Simulation summary

- tetragonal HfO2, (100) slab, 3.6 Å film: revPBE E_vac − E_VBM 5.85 eV